First-principles data

triclinic Ca2Cd15Al2Si6O32 (#2) / r²SCAN / net spin moment 0.00 μ_B/atom
Co2NiGe3 (Pnma), (011) surface / RPBE / DFT-RPBE adsorption energy E_ad of molecularly adsorbed H2 -0.14 eV
PaCoSn (F-43m) / r²SCAN / modulus of rigidity (G) 57 GPa / Young's modulus E 150 GPa
SnF3 (R-3) / r²SCAN / formation energy per atom -2.58 eV atom⁻¹
Zn2NiFe3O8 (C2/m) / r2SCANh / formation energy per atom -1.66 eV atom⁻¹
orthorhombic Sc3Zr3Ni2 (#38) / BEEF-vdW / cell volume per atom 20.2 Å³/atom
ZnAl2GeN4 (I-42m) / HSE06 / theoretical lowest direct bandgap 4.23 eV
tetragonal Be2CdGe5As2Te2 (#115) / G0W0@r2SCAN (with r2SCAN's spin-orbit coupling added) / theoretical E_g^dir (G0W0+SOC) 0.90 eV / theoretical G0W0+SOC direct–fundamental gap difference 0.16 eV
orthorhombic GaAsO4 (#20) / HSE06 / theoretical bandgap energy 5.44 eV
(110)-oriented orthorhombic SrPt3O6 surface (#71) / r²SCAN / surface energy 0.60 J/m2
tetragonal Ta2In (#129) / r2SCAN+rVV10 / formation energy per atom 0.12 eV atom⁻¹
wulfenite (PbMoO4), (112) surface plane / r2SCAN+rVV10 / surface energy 0.48 J/m2
orthorhombic La3Si (#63) / r²SCAN / modulus of rigidity (G) 23 GPa / Young's modulus E 57 GPa
triclinic Lu16W7ReO47N (#1) / r2SCANh / cell volume per atom 11.9 Å³/atom
rhombohedral HfZr2Au2N2 (#166) / r²SCAN / modulus of rigidity (G) 58 GPa / Young's modulus E 157 GPa
Zr3Ge2As (I-4m2) / r²SCAN / theoretical bandgap energy 0.00 eV
tetragonal BaGa2Te4 (#97) / HSE06 / formation energy per atom -0.94 eV atom⁻¹
Th5InAs4 (R-3m) / r²SCAN / net spin moment 0.00 μ_B/atom
(11-1)-oriented monoclinic AgAuSe surface (#12) / the study of adsorption in HSE06 (starting from r2SCAN's structures) / HSE06 adsorption energy of O 2.69 eV / HSE06 adsorption energy of S 0.87 eV / HSE06 adsorption energy of O relative to that of S 1.82 eV
triclinic In17Al15O48 (#2) / r²SCAN / net spin moment 0.00 μ_B/atom
rhombohedral Na2Ba3HgPo2Te2 (#166) / HSE06 / theoretical bandgap energy 1.65 eV
Cs3Li2CuTe3 (Cmme) / r2SCAN+rVV10 / K_0 20 GPa
tetragonal Pd3AuS4 (#84) / r²SCAN / formation energy per atom -0.35 eV atom⁻¹
cubic Pb2Ni2O7 (#227) / r²SCAN / cell volume per atom 11.0 Å³/atom
YAuO3 (Pbcm), neutral O vacancy / r²SCAN / change in net magnetic moment per vacancy 0.00 μ_B
(001)-oriented monoclinic Sc2O3 surface (#12) / r2SCAN+rVV10 / E_vac − E_VBM 6.44 eV
Zr4GaC3 (P63/mmc) / r²SCAN / formation energy per atom -0.94 eV atom⁻¹
Ba2OsO6 (Fm-3m) / r²SCAN / formation energy per atom -2.08 eV atom⁻¹
(001)-oriented tetragonal Cu4TiS4 surface (#121), slab: large / the study of adsorption in HSE06 (starting from r2SCAN+rVV10's structures) / ΔE_ads(CO) at the HSE06 level -0.47 eV
tetragonal GaSn2Bi (#122) / r2SCAN+rVV10 / formation energy per atom 0.05 eV atom⁻¹
Ti2WMoC4 (P63mc) / r²SCAN / cell volume per atom 10.2 Å³/atom
cubic BaPtSb (#198) / r²SCAN / cell volume per atom 30.0 Å³/atom